crystal, system, theory, remark, s-orbital spin population in the atom's PAW sphere [electrons], np↑ − np↓ within the atomic PAW sphere [electrons]
a-InGaZnO4 model prepared by cooling at 3 K/ps, "O atom (neighbours Ga at 1.90 Å (which has 3 O), Zn at 1.97 Å (4 O), In at 2.19 Å (5 O), In at 2.32 Å (5 O); 2.32 Å from the defect) at an O vacancy (charge +1; the missing O was bonded to 1 In, 1 Ga and 2 Zn; nearest metals Ga at 1.6 Å, In at 2.1 Å, Zn at 2.5 Å, Zn at 2.5 Å and Zn at 3.7 Å)", HSE06 on r²SCAN geometries, a learned potential made the glass; this form is never the stable one in HSE06, 0.008, 0.050